Simulation summary

Within HSE12s, tetragonal TaPd$_{6}$Zn (space group #123) is found to have a density of states within about 0.2 eV of the Fermi energy of 0.179 states/eV per atom.
Within revTPSS, PtTe2 (space group P-3m1) (-1% biaxial strain in the (0001) plane) is found to have a density of states within about 0.2 eV of the Fermi energy of 0.428 states/eV per atom, a Fermi-surface average of v$_{F}$ of 5.352 10⁵ m/s, an E(ε) − E(0) of 2.415 meV per atom and an average in-plane normal stress (+ tensile, − compressive) of -1.571 GPa.
tetragonal Nb$_{5}$MnIr$_{4}$ (space group #123) was studied in hybrid DFT (HSE06), where its density of states within about 0.2 eV of the Fermi energy equals 0.505 states/eV per atom.
Within DFT-PBEsol, tetragonal UAsS (space group #129) is found to have a density of states within about 0.2 eV of the Fermi energy of 1.641 states/eV per atom, a spin polarization P close to the Fermi level of 78.24 %, a Hill shear modulus of 64.69 GPa, a Hill Young's modulus E$_{H}$ of 162.5 GPa, an elastic stiffness coefficient c$_{11}$ of 184.1 GPa and an elastic stiffness coefficient c$_{12}$ of 131.1 GPa.
rhombohedral TiPt$_{2}$Al$_{4}$ (space group #166) (+1.5% biaxial strain in the (11-20) plane, other dimensions held) was studied in DFT-PBEsol, where its density of states within about 0.2 eV of the Fermi energy equals 0.577 states/eV per atom, its spin polarization P close to the Fermi level equals 54.56 %, its largest local magnetic moment (spin contribution) equals 0.500 μB, its E(ε) − E(0) equals 7.159 meV per atom and its average in-plane normal stress (+ tensile, − compressive) equals 4.860 GPa.
cubic LuPt$_{7}$ (space group #225) was studied in MVS (remark: doubtful), where its density of states within about 0.2 eV of the Fermi energy equals 0.914 states/eV per atom.
orthorhombic SnIn$_{2}$GeP$_{4}$ (space group #42) was studied in LAK, where its density of states within about 0.2 eV of the Fermi energy equals 0.078 states/eV per atom.
cubic perovskite strontium ferrate(IV) (space group #221) was studied in hybrid DFT (HSE06), where its density of states within about 0.2 eV of the Fermi energy equals 0.081 states/eV per atom, its spin polarization P close to the Fermi level equals 100 % and its largest local magnetic moment (spin contribution) equals 3.638 μB. In experiments on it, the ordered moment is 2.7 μB (cubic perovskite, for Fe, 77 K, stoichiometric, helical order).
monoclinic iron monosilicide (space group #14) was studied in r2SCAN+rVV10, where its density of states within about 0.2 eV of the Fermi energy equals 0.491 states/eV per atom, its spin polarization P close to the Fermi level equals -80.43 % and its largest local magnetic moment (spin contribution) equals 1.119 μB.
tetragonal InGaAsSb (space group #123) (at 1 GPa) was studied in DFT (LDA), where its density of states within about 0.2 eV of the Fermi energy equals 0.520 states/eV per atom and its Fermi-surface average of v$_{F}$ equals 8.648 10⁵ m/s.
Within DFT (r2SCAN), cubic Mn$_{3}$Ge (space group #221) (+3% uniaxial strain along [001]) is found to have a density of states within about 0.2 eV of the Fermi energy of 0.609 states/eV per atom, a Fermi-surface average of v$_{F}$ of 2.868 10⁵ m/s, a spin polarization P close to the Fermi level of -39.73 % and a largest local magnetic moment (spin contribution) of 3.113 μB. As measured, unstrained Mn3Ge (D0_19, P63/mmc) has an ordered moment of 2.4 μB (for Mn, 77 K, composition Mn3.4Ge).
orthorhombic Li$_{7}$Cu (space group #65) (on the lattice of Ag7Cu) was studied in r2SCAN-L, where its density of states within about 0.2 eV of the Fermi energy equals 0.411 states/eV per atom.
tetragonal HfSc$_{2}$Cu (space group #123) was studied in PBEsol+SOC, where its density of states within about 0.2 eV of the Fermi energy equals 1.034 states/eV per atom.
Within DFT (r2SCAN), Y2Ag (space group P-62m) (at 1 GPa) is found to have a density of states within about 0.2 eV of the Fermi energy of 0.648 states/eV per atom.
tetragonal dizirconium silicide (space group #140) was studied in WC, where its density of states within about 0.2 eV of the Fermi energy equals 0.510 states/eV per atom.
Within DFT (LDA), tetragonal V$_{3}$Mo$_{4}$ (space group #139) is found to have a density of states within about 0.2 eV of the Fermi energy of 0.623 states/eV per atom.
Nb5Ni2 (space group I4/mmm) was studied in DFT-PBEsol, where its density of states within about 0.2 eV of the Fermi energy equals 1.019 states/eV per atom.
Within DFT (r2SCAN), monoclinic NiIr$_{2}$Se$_{4}$ (space group #12) (-1.6% uniaxial strain along [001]) is found to have a density of states within about 0.2 eV of the Fermi energy of 0.690 states/eV per atom.
Within AM05, tetragonal RhNi$_{2}$Cu$_{2}$Al$_{5}$ (space group #99) is found to have a density of states within about 0.2 eV of the Fermi energy of 0.349 states/eV per atom.
T′-lanthanum copper oxide (+3.6% shear strain between [001] and [110]) was studied in WC, where its density of states within about 0.2 eV of the Fermi energy equals 0.149 states/eV per atom.
rhombohedral Cd$_{2}$Zn$_{3}$Ga$_{3}$ (space group #155) (+3% biaxial strain in the (0001) plane) was studied in r2SCAN+D3(BJ) (remark: doubtful), where its density of states within about 0.2 eV of the Fermi energy equals 0.346 states/eV per atom.
Within r2SCAN+rVV10, hexagonal Mn$_{6}$GaGe (space group #187) is found to have a density of states within about 0.2 eV of the Fermi energy of 0.743 states/eV per atom, a spin polarization P close to the Fermi level of -37.89 % and a largest local magnetic moment (spin contribution) of 3.518 μB.
Within DFT (r2SCAN), orthorhombic Ba$_{2}$GaSb$_{2}$ (space group #36) is found to have a density of states within about 0.2 eV of the Fermi energy of 0.307 states/eV per atom.
Within DFT (LDA), trigonal dititanium carbide (space group #164) is found to have a density of states within about 0.2 eV of the Fermi energy of 0.738 states/eV per atom and a Fermi-surface average of v$_{F}$ of 2.523 10⁵ m/s.